compound; method; remark; thermochemical threshold energy at 0 K [eV]
gas-phase dissociative electron attachment e⁻ + TiCl3(OMe) → TiCl2(OMe) + Cl⁻; PBE0-D3(BJ)//ωB97X-D3(BJ); not checked against measurements; 0.43